{"compound": "zinc oxide", "space_group": "P4_2/mnm", "system": "(001) biaxial strain, ε_∥ = +3%, ε_⊥ = 0", "method": "DFT-PBEsol", "mean distance to the nearest neighbour [Å]": 1.980, "shortest distance from Zn to its first shell of neighbours [Å]": 1.980, "longest distance from Zn to its first shell of neighbours [Å]": 2.046}
{"compound": "SnTaS4", "system": "2D slab, using the TaSnSe4 cell parameters", "method": "DFT-PBEsol", "mean distance to the nearest neighbour [Å]": 2.507, "height between the outermost atoms [Å]": 3.026, "mean distance from the S site to its 3 nearest neighbours [Å]": 2.549}
{"compound": "IF3", "space_group": "Cmc21", "system": "+3% shear strain between [001] and [010]", "method": "rev-vdW-DF2", "mean distance to the nearest neighbour [Å]": 2.018, "shortest distance from F to its first shell of neighbours [Å]": 1.942, "longest distance from F to its first shell of neighbours [Å]": 2.262}
{"compound": "platinum silicide", "space_group": "Pmmn", "system": "using the NiSi cell parameters", "method": "DFT-r2SCAN", "mean distance to the nearest neighbour [Å]": 2.262, "mean distance from the Pt site to its 6 nearest neighbours [Å]": 2.351}
{"compound": "Ta2VC3", "space_group": "Immm", "system": "+2.4% biaxial strain in the (001) plane, other dimensions held", "method": "DFT-r2SCAN", "mean distance to the nearest neighbour [Å]": 2.202, "shortest distance from V to its first shell of neighbours [Å]": 2.197, "longest distance from V to its first shell of neighbours [Å]": 2.246}
{"compound": "InAlPAs", "space_group": "Pm", "system": "on the lattice of InAlPSb", "method": "DFT (LDA)", "mean distance to the nearest neighbour [Å]": 2.523, "mean distance from the As site to its 4 nearest neighbours [Å]": 2.610}
{"compound": "MgCdCl4", "system": "sheet", "method": "DFT-PBEsol", "mean distance to the nearest neighbour [Å]": 2.529, "height between the outermost atoms [Å]": 2.853, "lattice constant a [Å]": 3.707, "lattice constant b [Å]": 6.455, "mean distance from the Cl site to its 3 nearest neighbours [Å]": 2.567}
{"compound": "FeCoNi2", "space_group": "R-3m", "system": "-1.5% biaxial strain in the (0001) plane, other dimensions held", "method": "DFT-PBEsol", "mean distance to the nearest neighbour [Å]": 2.421, "shortest distance from Ni to its first shell of neighbours [Å]": 2.421, "longest distance from Ni to its first shell of neighbours [Å]": 2.470}
{"compound": "ordered Cd0.5Hg0.5Te0.875Se0.125", "space_group": "P3m1", "system": "(10-10) biaxial strain, ε_∥ = +2.4%, ε_⊥ = 0", "method": "DFT-PBEsol", "mean distance to the nearest neighbour [Å]": 2.805, "shortest distance from Se to its first shell of neighbours [Å]": 2.709, "longest distance from Se to its first shell of neighbours [Å]": 2.744}
{"compound": "ordered Sr0.5Ca0.5HfO3", "space_group": "P4/mmm", "system": "using the SrCaTi2O6 cell parameters", "method": "DFT (LDA)", "mean distance to the nearest neighbour [Å]": 2.073, "mean distance from the Hf site to its 6 nearest neighbours [Å]": 1.916}
{"compound": "LuTaO4", "space_group": "P-4m2", "system": "on the lattice of ScTaO4", "method": "DFT-PBE", "mean distance to the nearest neighbour [Å]": 2.075, "mean distance from the Lu site to its 4 nearest neighbours [Å]": 2.138}
{"compound": "SnHfZr2Te8", "system": "2D slab, +0.8% equibiaxial in-plane strain", "method": "DFT-PBE", "mean distance to the nearest neighbour [Å]": 2.909, "height between the outermost atoms [Å]": 3.547, "shortest distance from Sn to its first shell of neighbours [Å]": 3.043, "longest distance from Sn to its first shell of neighbours [Å]": 3.062}
{"compound": "MnZn4S5", "space_group": "P3m1", "system": "+1.5% shear strain between [0001] and [1-100]", "method": "DFT-PBE", "mean distance to the nearest neighbour [Å]": 2.364, "shortest distance from S to its first shell of neighbours [Å]": 2.356, "longest distance from S to its first shell of neighbours [Å]": 2.409}
{"compound": "ordered Cd0.8Hg0.2Se", "space_group": "P3m1", "system": "(0001) biaxial strain, ε_∥ = +2.4%, ε_⊥ = 0", "method": "DFT-r2SCAN", "mean distance to the nearest neighbour [Å]": 2.701, "shortest distance from Se to its first shell of neighbours [Å]": 2.696, "longest distance from Se to its first shell of neighbours [Å]": 2.725}
{"compound": "NiTe", "system": "sheet, +2.4% biaxial strain in its plane", "method": "DFT-PBE", "mean distance to the nearest neighbour [Å]": 2.496, "height between the outermost atoms [Å]": 3.534, "shortest distance from Te to its first shell of neighbours [Å]": 2.496, "longest distance from Te to its first shell of neighbours [Å]": 2.520}
{"compound": "CuPt-ordered InGaAs2", "space_group": "R3m", "method": "DFT (LDA)", "mean distance to the nearest neighbour [Å]": 2.480, "lattice constant a [Å]": 4.117, "lattice constant c [Å]": 20.23, "mean distance from the As site to its 4 nearest neighbours [Å]": 2.525}